Computed values

CaSi2 (R-3m) (0.2 at.% excess Ca) was studied in PBEsol + dilute-defect thermodynamics (remark: the same calculation in r2SCAN missed its lab check on diffusion in compounds; a lower path may exist), where its effective activation energy of Ca vacancy diffusion along the c axis at 300 °C (formation + migration) equals 7.80 eV, its effective activation energy of Si vacancy diffusion along the c axis at 300 °C (formation + migration) equals 4.63 eV, its effective activation energy for divacancy-mediated diffusion along the c axis at 300 °C (formation + migration) equals 6.13 eV and its apparent activation energy for diffusion parallel to c by the Ca interstitial mechanism at 300 °C, formation and migration energies combined equals 4.90 eV.

CaSi (Cmcm) (Ca-rich by 0.2 at.%) was studied in r2SCAN + dilute-defect thermodynamics (remark: this method missed its lab check on diffusion in compounds; uses lower magnetic states in which it wasn't relaxed), where its effective diffusion activation energy along [100] at 300 °C, Ca vacancy mechanism, sum of formation and migration energies equals 4.03 eV and its Q_eff (E_f + E_m) for diffusion via Ca interstitials, ∥ a, 300 °C equals 3.27 eV.